When tetragonal Br1 Li2 N3 in P4/mbm is calculated with DFT (PBEsol), the average electron effective mass is 0.58 m0.
We ran DFT (PBEsol) on LiCa2NTe in P4/mmm (remark: doubtful: the gap is so narrow that the bands may be inverted) and found that its average electron effective mass is 0.23 m0.
When triclinic Mg3 S2 Se2 Te2 Zn3 in P1 is calculated with r2SCAN+D3(BJ), the average electron effective mass is 0.19 m0.
When CaZnOSe in P63mc is calculated with PBEsol+D3, the average electron effective mass is 0.20 m0.
We ran rev-vdW-DF2 on monoclinic ordered Sr$_{2}$Zn$_{0.5}$Cd$_{0.5}$As$_{2}$ in Cm and found that its average electron effective mass is 0.09 m0.
We ran hybrid DFT (HSE06) on tetragonal Ba2 Br1 Ga1 O3 in P4/nmm and found that its average electron effective mass is 0.37 m0.
We ran DFT (PBEsol) on rhombohedral Ir1 Rb1 Se2 in R3m and found that its average electron effective mass is 0.33 m0.
We ran DFT (LDA) on SiGeSe4O12 in P-1 (remark: doubtful) and found that its average electron effective mass is 1.63 m0.
We ran rVV10 on Bi4Se4Br3Cl in Cm and found that its average electron effective mass is 0.34 m0.
When CdPb2Zn2Se5 in R3m is calculated with DFT (r2SCAN), the average electron effective mass is 0.64 m0.
When orthorhombic C4 Cu1 N3 in Ima2 is calculated with DFT (LDA) (remark: doubtful), the average electron effective mass is 2.25 m0.
We ran GFN1-xTB (tight binding) on orthorhombic Be1 Br2 Cl2 Cu2 in Fmm2 and found that its average electron effective mass is 0.34 m0.
We ran DFT (r2SCAN) on trigonal ordered Cd$_{0.375}$Zn$_{0.625}$S$_{0.625}$Se$_{0.375}$ in P3m1 and found that its average electron effective mass is 0.16 m0.
We ran hybrid DFT (HSE06) on In7PSb6 in I-4m2 (remark: doubtful: the gap is so narrow that the bands may be inverted) and found that its average electron effective mass is 0.02 m0.
We ran r2SCAN+D3(BJ) on monoclinic As4 Cl4 S3 Se1 in Cm and found that its average electron effective mass is 0.52 m0.
We ran N12 on K4OCl2 in I4/mmm and found that its average electron effective mass is 0.49 m0.
We ran DFT (LDA) on LiAlTe2 in I4/mcm and found that its average electron effective mass is 0.28 m0.
When tetragonal ordered Mg$_{0.625}$Cd$_{0.125}$Zn$_{0.25}$O in P4/mmm is calculated with LMBJ, the average electron effective mass is 0.46 m0.
When tetragonal ordered In$_{0.5}$Ga$_{0.5}$BN$_{2}$ in I-42m is calculated with DFT (r2SCAN), the average electron effective mass is 0.28 m0.
We ran optB88-vdW on orthorhombic ordered Sn$_{0.5}$Ge$_{0.5}$Se$_{0.5}$Te$_{0.5}$ in Pmc2$_{1}$ and found that its average electron effective mass is 0.26 m0.
When BaSrSnO4 in Cmcm is calculated with DFT (r2SCAN), the average electron effective mass is 0.38 m0.
When tetragonal As1 Li1 Sr1 in P4/nmm is calculated with DFT (PBEsol), the average electron effective mass is 0.17 m0.
We ran EV93 on Al2Ge2O7 in C2/m and found that its average electron effective mass is 0.37 m0.
When rhombohedral Ra1 Se1 Sr1 Te1 in R3m is calculated with DFT (r2SCAN), the average electron effective mass is 0.40 m0.
We ran rMS-RPBEl on rhombohedral ordered MgS$_{0.4}$Se$_{0.2}$Te$_{0.4}$ in R3m and found that its average electron effective mass is 0.26 m0.
We ran HISS on orthorhombic C6 Si5 Sn1 in Pmm2 and found that its average electron effective mass is 0.28 m0.
We ran rVV10 on Li2AlGaS3Se in P1 and found that its average electron effective mass is 0.34 m0.
We ran r2SCAN+D3(BJ) on orthorhombic Cl4 Ga1 O4 Tl3 in Fmm2 and found that its average electron effective mass is 0.28 m0.
When trigonal Bi1 Ga1 O6 S1 in P312 is calculated with DFT (PBEsol), the average electron effective mass is 0.71 m0.
We ran optB88-vdW on monoclinic Br4 Cs1 In1 Rb2 in P2/m and found that its average electron effective mass is 0.62 m0.
When trigonal ordered K$_{0.5}$Na$_{0.5}$CuTe in P-3m1 is calculated with DFT (r2SCAN), the average electron effective mass is 0.14 m0.
We ran PBEsol+D3(BJ) on trigonal F6 Mg1 Zn2 in P-31m and found that its average electron effective mass is 0.48 m0.